Simulation summary

HSE06 predicts that Cs2 Ge4 Mg1 (Imm2) has a computed Eg of 1.7 eV. r2SCAN gives Cu2 Mo1 O6 Pt1 (P2/c) (non-spin-polarized) a computed Eg of 1.4 eV. HSE06 gives N1 O5 Sc3 Zr1 (I212121) a computed Eg of 3.8 eV. r2SCAN gives MnRuIrSi (F-43m) a computed Eg of 0.0 eV. HSE06 predicts that F1 I3 N2 O2 Y2 Zr2 (P21/m) has a computed Eg of 2.3 eV. r²SCAN+rVV10 predicts that Ge1 Sb2 Se7 (P-1) has a computed Eg of 0.5 eV. r²SCAN+rVV10 gives S5 Sb1 Sc1 Sn1 (P21/m) a computed Eg of 1.6 eV. HSE06 predicts that Cs10MnGa9O20(OH)4 (P1) has a computed Eg of 1.6 eV. HSE06 gives K2 Li1 O9 Sb3 (C2/c) a computed Eg of 3.2 eV. r2SCAN gives ScMoN3 (C2/m) a computed Eg of 1.2 eV. HSE06 predicts that H3 Ir1 Tb1 (Cmcm) (remark: 4f levels left out) has a computed Eg of 0.0 eV. r²SCAN+rVV10 gives Hf2 N1 P1 S1 (P3m1) a computed Eg of 0.0 eV.